Simulation summary

We ran HSE on Ca<sub>3</sub>SeO<sub>6</sub> (space group R-3) and found that its density ρ is 4.037 g/cm3, its mean nearest-neighbour (NN) spacing is 1.950 Å, its a-axis lattice constant is 5.634 Å, its cell length c is 13.25 Å and its mean bond length at the Ca site for 6-fold coordination is 2.388 Å. When Au<sub>2</sub>AsPSe<sub>8</sub> (space group P1) is calculated with r²SCAN+D3(BJ), the density ρ is 5.409 g/cm3, the mean nearest-neighbour (NN) spacing is 2.306 Å, the a-axis lattice constant is 6.003 Å, the b lattice parameter is 7.401 Å, the cell length c is 8.086 Å and the mean bond length at the P site for 4-fold coordination is 2.211 Å. We ran GGA-PBEsol on SrIn4Bi2 (space group C2/m) and found that its density ρ is 8.083 g/cm3, its mean nearest-neighbour (NN) spacing is 3.235 Å, its a-axis lattice constant is 11.40 Å, its b lattice parameter is 4.435 Å, its cell length c is 8.022 Å and its cell angle beta (conventional cell) is 102.1 °. We ran GGA-PBEsol on In<sub>3</sub>Ti<sub>3</sub>AlAs<sub>7</sub> (space group R3m) and found that its density ρ is 5.166 g/cm3, its mean nearest-neighbour (NN) spacing is 2.535 Å, its a-axis lattice constant is 4.223 Å, its cell length c is 64.90 Å and its average Ti-site bond length (4 nearest neighbors) is 2.511 Å. We ran GGA-PBEsol on FePdNi<sub>4</sub> (space group F-43m) and found that its density ρ is 9.524 g/cm3, its mean nearest-neighbour (NN) spacing is 2.437 Å, its a-axis lattice constant is 6.518 Å and its average Fe-site bond length (16 nearest neighbors) is 2.732 Å. We ran r²SCAN+D3(BJ) on AlGa3Se8 (space group P1) and found that its density ρ is 4.661 g/cm3, its mean nearest-neighbour (NN) spacing is 2.368 Å, its a-axis lattice constant is 6.215 Å, its b lattice parameter is 6.913 Å, its cell length c is 8.264 Å and its mean bond length at the Ga site for 4-fold coordination is 2.438 Å. We ran r²SCAN on KYSeTe (space group R3m) and found that its density ρ is 4.306 g/cm3, its mean nearest-neighbour (NN) spacing is 3.065 Å, its a-axis lattice constant is 4.338 Å, its cell length c is 23.75 Å and its average K-site bond length (6 nearest neighbors) is 3.410 Å. We ran r²SCAN on Mg<sub>4</sub>S<sub>2</sub>SeTe (space group Amm2) and found that its density ρ is 2.927 g/cm3, its mean nearest-neighbour (NN) spacing is 2.522 Å, its a-axis lattice constant is 4.203 Å, its b lattice parameter is 8.411 Å, its cell length c is 11.81 Å and its average Mg-site bond length (4 nearest neighbors) is 2.572 Å. In the lab, FeP2 (Pnnm) shows a density of 5.12 g/cm³ (X-ray). When FeP<sub>2</sub> (space group I4/mcm) is calculated with GGA-PBEsol, the density ρ is 5.639 g/cm3, the mean nearest-neighbour (NN) spacing is 2.297 Å, the a-axis lattice constant is 5.236 Å, the cell length c is 5.061 Å and the average P-site bond length (15 nearest neighbors) is 2.714 Å. We ran r²SCAN on LaPdCuGa (space group R3m) and found that its density ρ is 7.755 g/cm3, its mean nearest-neighbour (NN) spacing is 2.661 Å, its a-axis lattice constant is 4.344 Å, its cell length c is 14.88 Å and its average Pd-site bond length (7 nearest neighbors) is 2.702 Å. We ran r²SCAN on ScAl<sub>4</sub>As<sub>5</sub> (space group I-4) and found that its density ρ is 3.655 g/cm3, its mean nearest-neighbour (NN) spacing is 2.478 Å, its a-axis lattice constant is 9.103 Å, its cell length c is 5.784 Å and its average Sc-site bond length (4 nearest neighbors) is 2.626 Å. We ran r²SCAN on NiPt5Rh2 (space group I4/mmm) and found that its density ρ is 17.82 g/cm3, its mean nearest-neighbour (NN) spacing is 2.733 Å, its a-axis lattice constant is 5.471 Å, its cell length c is 7.721 Å, its mean bond length at the Ni site for 12-fold coordination is 2.734 Å and its mean bond length at the Pt site for 12-fold coordination is 2.734 Å. We ran r²SCAN+D3(BJ) on LaSeCl (space group Pmmn) and found that its density ρ is 4.783 g/cm3, its mean nearest-neighbour (NN) spacing is 2.960 Å, its a-axis lattice constant is 4.747 Å, its b lattice parameter is 5.225 Å, its cell length c is 7.093 Å and its average La-site bond length (6 nearest neighbors) is 2.974 Å. We ran r²SCAN on IrCu3 (space group Pm-3m) and found that its density ρ is 13.00 g/cm3, its mean nearest-neighbour (NN) spacing is 2.586 Å, its a-axis lattice constant is 3.657 Å and its average Ir-site bond length (12 nearest neighbors) is 2.586 Å. When Ta<sub>3</sub>Cr<sub>2</sub> (space group R-3m) is calculated with r²SCAN, the density ρ is 13.98 g/cm3, the mean nearest-neighbour (NN) spacing is 2.638 Å, the a-axis lattice constant is 4.354 Å, the cell length c is 14.04 Å and the average Cr-site bond length (8 nearest neighbors) is 2.674 Å. In experiments on unstrained CdS (P63mc), the density is 4.8 g/cm³ (Ag-activated scintillator). We ran r²SCAN on rock salt CdS (space group Fm-3m) (+1% [110] uniaxial strain) and found that its density ρ is 5.873 g/cm3, its mean nearest-neighbour (NN) spacing is 2.722 Å, its shortest S–neighbor distance in the first coordination shell is 2.722 Å, its distance from S to its farthest first-shell neighbor is 2.739 Å and its ⟨ε<sub>⊥</sub>⟩ is -0.301 %. We ran r²SCAN on PdAu (space group R-3m) and found that its density ρ is 15.55 g/cm3, its mean nearest-neighbour (NN) spacing is 2.830 Å, its a-axis lattice constant is 2.850 Å and its average Au-site bond length (12 nearest neighbors) is 2.840 Å. We ran r²SCAN on Co<sub>2</sub>HfV (space group P4/mmm) and found that its density ρ is 10.30 g/cm3, its mean nearest-neighbour (NN) spacing is 2.630 Å, its mean bond length at the V site for 8-fold coordination is 2.630 Å and its mean bond length at the Hf site for 8-fold coordination is 2.630 Å. When BaAgCuZn (space group R3m) is calculated with r²SCAN, the density ρ is 6.365 g/cm3, the mean nearest-neighbour (NN) spacing is 2.768 Å, the a-axis lattice constant is 4.464 Å, the cell length c is 16.97 Å and the average Ag-site bond length (6 nearest neighbors) is 2.680 Å. When Ca<sub>2</sub>AuPd (space group Fm-3m) is calculated with r²SCAN, the density ρ is 7.068 g/cm3, the mean nearest-neighbour (NN) spacing is 3.082 Å, the a-axis lattice constant is 7.117 Å and the average Au-site bond length (8 nearest neighbors) is 3.082 Å. We ran GGA-PBEsol on Sn<sub>3</sub>PbGe<sub>8</sub> (space group Cm) and found that its density ρ is 5.873 g/cm3, its mean nearest-neighbour (NN) spacing is 2.537 Å, its a-axis lattice constant is 7.369 Å, its b lattice parameter is 12.79 Å, its cell length c is 7.351 Å and its cell angle beta (conventional cell) is 110.9 °. When ZnTi<sub>2</sub>Mo (space group P4/mmm) is calculated with GGA-PBEsol, the density ρ is 6.994 g/cm3, the mean nearest-neighbour (NN) spacing is 2.691 Å, the a-axis lattice constant is 3.203 Å, the cell length c is 5.949 Å and the average Zn-site bond length (14 nearest neighbors) is 2.911 Å. We ran HSE on CsNaS (space group P4<sub>2</sub>/mmc) and found that its density ρ is 2.830 g/cm3, its mean nearest-neighbour (NN) spacing is 3.296 Å, its a-axis lattice constant is 5.397 Å, its cell length c is 7.572 Å and its average Na-site bond length (4 nearest neighbors) is 3.296 Å. When WNbS<sub>2</sub>Se<sub>2</sub> (space group R3m) is calculated with r²SCAN+rVV10, the density ρ is 6.902 g/cm3, the mean nearest-neighbour (NN) spacing is 2.482 Å, the a-axis lattice constant is 3.318 Å, the cell length c is 37.77 Å and the average Nb-site bond length (6 nearest neighbors) is 2.519 Å. When NiGaP (space group F-43m) is calculated with r²SCAN, the density ρ is 6.339 g/cm3, the mean nearest-neighbour (NN) spacing is 2.385 Å, the a-axis lattice constant is 5.507 Å and the average Ga-site bond length (4 nearest neighbors) is 2.385 Å. We ran r²SCAN on MgZn<sub>2</sub>Se<sub>3</sub> (space group Cmc2<sub>1</sub>) and found that its density ρ is 4.535 g/cm3, its mean nearest-neighbour (NN) spacing is 2.476 Å, its a-axis lattice constant is 12.23 Å, its b lattice parameter is 7.058 Å, its cell length c is 6.652 Å and its average Se-site bond length (4 nearest neighbors) is 2.496 Å. When InY<sub>2</sub>AlN<sub>4</sub> (space group I-4) is calculated with HSE, the density ρ is 5.133 g/cm3, the mean nearest-neighbour (NN) spacing is 2.040 Å, the a-axis lattice constant is 5.004 Å, the cell length c is 9.707 Å and the average Y-site bond length (4 nearest neighbors) is 2.253 Å. We ran HSE on KNa4Br5 (space group R-3m) and found that its density ρ is 3.066 g/cm3, its mean nearest-neighbour (NN) spacing is 3.041 Å, its a-axis lattice constant is 4.321 Å, its cell length c is 53.30 Å and its average Br-site bond length (6 nearest neighbors) is 3.065 Å. Experiment gives ZrSe2 (P-3m1) a density of 5.47 g/cm³. When ZrSe2 (space group Pnma) is calculated with GGA-PBEsol, the density ρ is 6.862 g/cm3, the mean nearest-neighbour (NN) spacing is 2.762 Å, the a-axis lattice constant is 7.269 Å, the b lattice parameter is 3.834 Å, the cell length c is 8.655 Å and the average Zr-site bond length (9 nearest neighbors) is 2.865 Å. We ran r²SCAN on Cd<sub>2</sub>InN (space group R-3m) and found that its density ρ is 7.816 g/cm3, its mean nearest-neighbour (NN) spacing is 2.538 Å, its a-axis lattice constant is 3.431 Å, its cell length c is 22.11 Å and its average Cd-site bond length (3 nearest neighbors) is 2.333 Å. We ran r²SCAN on Ga<sub>3</sub>AlNSb<sub>3</sub> (space group Cm) and found that its density ρ is 5.404 g/cm3, its mean nearest-neighbour (NN) spacing is 2.288 Å, its a-axis lattice constant is 13.37 Å, its b lattice parameter is 4.100 Å, its cell length c is 7.023 Å and its cell angle beta (conventional cell) is 100.8 °. We ran r²SCAN on TiMo<sub>2</sub>SiC<sub>2</sub> (space group P6<sub>3</sub>/mmc) and found that its density ρ is 6.896 g/cm3, its mean nearest-neighbour (NN) spacing is 2.215 Å, its a-axis lattice constant is 3.048 Å, its cell length c is 17.47 Å and its average Si-site bond length (12 nearest neighbors) is 2.816 Å.